Calculated properties

formula  space group  system  theory  result
Rb2GdIrO6  Fm-3m, no. 225  -  r2SCAN meta-GGA  reflectance (450 nm) 53 %; reflectance (550 nm) 37 %; reflectance (633 nm) 35 %; reflectance (650 nm) 34 %
Y2IrP  Amm2, no. 38  193Ir Mössbauer effect  r2SCAN meta-GGA  isomer shift against Ir metal (Ir) 1.63 mm/s
BaRuZn2Ga  P4/mmm  -  r2SCAN meta-GGA  mean Bader charge (Ba) 1.29 e; mean Bader charge (Ru) -1.01 e; mean Bader charge (Zn) -0.09 e; mean Bader charge (Ga) -0.09 e
YSc2Se4  P2/m  -  r2SCAN meta-GGA  field gradient Vzz (Y) -2.16 ×10²¹ V/m²; field gradient's asymmetry (Y) 0.17
Sr2Rh9B6  P6/mmm, no. 191  -  r2SCAN meta-GGA  states at the Fermi level 0.22 per eV per atom
Hf6Al2N  Fm-3m, no. 225  -  r2SCAN meta-GGA  shear modulus 49.3 GPa; Young's modulus 132 GPa; Poisson ratio 0.34; density 11.3 g/cm³; hydrostatic bulk modulus 138 GPa; universal anisotropy index 2.2
NaFe2Mo3O12  P-1, no. 2  -  r2SCAN+U  energy of formation -1.92 eV/atom
La2Mg3Ni2Ga  Cm, no. 8  -  r2SCAN meta-GGA  mean Bader basin volume (La) 25.6 Å³; mean Bader basin volume (Mg) 9.8 Å³; mean Bader basin volume (Ni) 29.8 Å³; mean Bader basin volume (Ga) 25.8 Å³
BaYTe2  R-3m  -  r2SCAN+rVV10  bulk modulus 48 GPa
Sc3Co4P4  Immm, no. 71  -  r2SCAN meta-GGA  elastic constant (C11) 300 GPa; elastic constant (C12) 109 GPa; elastic constant (C13) 85.9 GPa; elastic constant (C22) 297 GPa; elastic constant (C23) 63.5 GPa; elastic constant (C33) 354 GPa
Nb2WCo9  P4/mmm, no. 123  -  r2SCAN meta-GGA  states at the Fermi level per eV per atom of its element (Nb 4d) 0.099; states at the Fermi level per eV per atom of its element (W 5d) 0.10; states at the Fermi level per eV per atom of its element (Co 3d) 0.51
BiVO3  P2_1/c, no. 14  -  r2SCAN+U  nearest neighbours (V–O) 1.99 Å; nearest neighbours (Bi–O) 2.27 Å
CsAuPSe2S  C2/m, no. 12  -  r2SCAN+rVV10  computed least direct gap 1.51 eV; computed band gap with spin-orbit coupling 1.46 eV
Ag3In3SnS8  R-3m, no. 166  -  r2SCAN meta-GGA  field gradient Vzz (Sn) -0.164 ×10²¹ V/m²; field gradient's asymmetry (Sn) 0.00
La2Pt2Ag3  C2/m, no. 12  -  r2SCAN meta-GGA  colour CIELAB (L*) 72; colour CIELAB (a*) 3; colour CIELAB (b*) 3; colour CIELAB (C*) 4
CaYNi2Al4  Amm2, no. 38  -  r2SCAN meta-GGA  mean interband ε2 from 800 to 2500 nm 29